alpha-quartz SiO2 [P3221], interstitial O, charge +1, spin 1/2, about C1 symmetry, nucleus: O with 2 Si at 1.58 to 1.64 Å, 3.59 Å from the atom with the most spin
functional: DD-PBE0 on HSE06 geometries
a$_{iso}$(¹⁷O): -1.02 MHz
anisotropic ¹⁷O hyperfine coupling constant b (A∥ = a + 2b): -3.24 MHz
¹⁷O quadrupolar coupling constant C$_Q$: -5.43 MHz
net spin within the atom's Voronoi cell: 0.014 electrons

corundum (alumina), substitutional P on the O site, charge 0, spin 1/2, about C2 symmetry, nucleus: O with 4 Al at 1.81 to 2.12 Å, 2.79 Å from the atom with the most spin, mean of 2 alike
functional: PBEsol on HSE06 geometries
a$_{iso}$(¹⁷O): -5.59 MHz
anisotropic ¹⁷O hyperfine coupling constant b (A∥ = a + 2b): -1.98 MHz
¹⁷O quadrupolar coupling constant C$_Q$: 2.09 MHz
net spin within the atom's Voronoi cell: 0.011 electrons

m-hafnium oxide, substitutional Cr on the Hf site, charge +1, spin 1/2, about C1 symmetry, nucleus: O with 1 Cr at 1.77 Å and 2 Hf at 2.15 to 2.19 Å, 1.77 Å from the atom with the most spin
functional: DD-PBE0 on HSE06 geometries
a$_{iso}$(¹⁷O): 3.41 MHz
anisotropic ¹⁷O hyperfine coupling constant b (A∥ = a + 2b): -12.4 MHz
¹⁷O quadrupolar coupling constant C$_Q$: -3.86 MHz
net spin within the atom's Voronoi cell: 0.014 electrons

monoclinic gallium oxide, vacant O site complexed with substitutional N on the O site, charge +2, spin 1/2, on the O site with 4 Ga at a mean 2.01 Å and the O site with 3 Ga at a mean 1.87 Å, about C1 symmetry, nucleus: O with 3 Ga at 1.82 to 1.99 Å, 2.57 Å from the atom with the most spin
functional: hybrid DFT (HSE06)
a$_{iso}$(¹⁷O): -37.7 MHz
anisotropic ¹⁷O hyperfine coupling constant b (A∥ = a + 2b): -10.2 MHz
¹⁷O quadrupolar coupling constant C$_Q$: 4.31 MHz
nuclear quadrupole coupling asymmetry η: 0.36
net spin within the atom's Voronoi cell: 0.059 electrons
s-projected spin magnetization within the atom's PAW sphere: 0.005 electrons

zinc oxide, substitutional As on the O site, charge +1, spin 1, about C1 symmetry, nucleus: O with 4 Zn at 1.93 to 2.00 Å, 3.26 Å from the atom with the most spin, mean of 3 alike
functional: hybrid DFT (HSE06)
a$_{iso}$(¹⁷O): -9.54 MHz
anisotropic ¹⁷O hyperfine coupling constant b (A∥ = a + 2b): -4.52 MHz
¹⁷O quadrupolar coupling constant C$_Q$: -1.00 MHz
nuclear quadrupole coupling asymmetry η: 0.22
net spin within the atom's Voronoi cell: 0.055 electrons
s-projected spin magnetization within the atom's PAW sphere: 0.003 electrons

magnesium oxide, substitutional C on the O site, charge -1, spin 1/2, about D3d symmetry, nucleus: O with 6 Mg at 2.07 to 2.17 Å, 3.02 Å from the atom with the most spin, mean of 6 alike
functional: hybrid DFT (HSE06)
a$_{iso}$(¹⁷O): -13.4 MHz
anisotropic ¹⁷O hyperfine coupling constant b (A∥ = a + 2b): -3.78 MHz
¹⁷O quadrupolar coupling constant C$_Q$: 0.28 MHz
nuclear quadrupole coupling asymmetry η: 0.04
net spin within the atom's Voronoi cell: 0.022 electrons
s-projected spin magnetization within the atom's PAW sphere: 0.002 electrons

InGaZnO4 [P2/m], P on O's site, Ga and Zn ordered in rows, charge 0, spin 1/2, on the O site with 2 Ga and 2 Zn at a mean 2.03 Å, about Cs symmetry, nucleus: O with 2 Ga at 1.86 to 1.87 Å and 1 Zn at 2.04 Å, 2.96 Å from the atom with the most spin
functional: DD-PBE0 on HSE06 geometries
remark: this charge is never the stable one
a$_{iso}$(¹⁷O): -29.9 MHz
anisotropic ¹⁷O hyperfine coupling constant b (A∥ = a + 2b): -6.44 MHz
¹⁷O quadrupolar coupling constant C$_Q$: 6.44 MHz
net spin within the atom's Voronoi cell: 0.038 electrons

zircon-type hafnium silicate, substitutional N on the O site, charge +3, spin 1, about C1 symmetry, nucleus: O with 1 Si at 1.63 Å and 2 Hf at 2.10 to 2.34 Å, 2.69 Å from the atom with the most spin
functional: r2SCAN on HSE06 geometries
remark: this charge is never the stable one; a lower, rearranged state exists; in a test radical the isotropic part was over 25% off the all-electron value
a$_{iso}$(¹⁷O): -5.55 MHz
anisotropic ¹⁷O hyperfine coupling constant b (A∥ = a + 2b): -2.65 MHz

HZO [Pc, No. 7], substitutional Mg on the Hf site, polar orthorhombic phase, Hf and Zr in alternate (001) planes, charge -1, spin 1/2, about C1 symmetry, nucleus: O with 1 Hf at 1.99 Å, 1 Zr at 2.08 Å and 1 Mg at 2.16 Å, 2.67 Å from the atom with the most spin
functional: hybrid DFT (HSE06)
a$_{iso}$(¹⁷O): -6.48 MHz
anisotropic ¹⁷O hyperfine coupling constant b (A∥ = a + 2b): -6.35 MHz
¹⁷O quadrupolar coupling constant C$_Q$: -0.95 MHz
nuclear quadrupole coupling asymmetry η: 0.42
net spin within the atom's Voronoi cell: 0.035 electrons
s-projected spin magnetization within the atom's PAW sphere: 0.001 electrons

monoclinic zirconia, substitutional As on the Zr site, charge -2, spin 1/2, about C1 symmetry, nucleus: O with 3 Zr at 2.06 to 2.17 Å, 3.34 Å from the atom with the most spin
functional: PBEsol on HSE06 geometries
remark: this charge is never the stable one
a$_{iso}$(¹⁷O): -8.95 MHz
anisotropic ¹⁷O hyperfine coupling constant b (A∥ = a + 2b): -2.66 MHz
net spin within the atom's Voronoi cell: 0.035 electrons

sinoite (disilicon dinitride oxide), vacant O site complexed with a N-on-O antisite defect, charge 0, spin 1/2, about Cs symmetry, nucleus: O with 2 Si at 1.63 Å, 5.17 Å from the atom with the most spin, mean of 2 alike
functional: r2SCAN on HSE06 geometries
remark: in a test radical the isotropic part was over 25% off the all-electron value
a$_{iso}$(¹⁷O): -3.16 MHz
anisotropic ¹⁷O hyperfine coupling constant b (A∥ = a + 2b): -0.53 MHz

rutile titanium dioxide [P4$_2$/mnm, No. 136], substitutional Fe on the Ti site, charge -2, spin 2, about D2h symmetry, nucleus: O with 2 Ti at 1.88 Å and 1 Fe at 2.04 Å, 2.04 Å from the atom with the most spin, mean of 2 alike
functional: DD-PBE0 on HSE06 geometries
a$_{iso}$(¹⁷O): -10.7 MHz
anisotropic ¹⁷O hyperfine coupling constant b (A∥ = a + 2b): -0.95 MHz
¹⁷O quadrupolar coupling constant C$_Q$: -1.70 MHz
net spin within the atom's Voronoi cell: 0.042 electrons

bixbyite In2O3 [Ia-3], Sn on In's site next to a vacancy of In, charge -1, spin 1/2, on the In site with 6 O at a mean 2.18 Å and the In site with 6 O at a mean 2.19 Å, about C1 symmetry, nucleus: O with 3 In at 2.20 to 2.28 Å, with the most spin
functional: DD-PBE0 on HSE06 geometries
remark: this charge is never the stable one
a$_{iso}$(¹⁷O): -48.1 MHz
anisotropic ¹⁷O hyperfine coupling constant b (A∥ = a + 2b): -125 MHz
¹⁷O quadrupolar coupling constant C$_Q$: -14.0 MHz
net spin within the atom's Voronoi cell: 0.856 electrons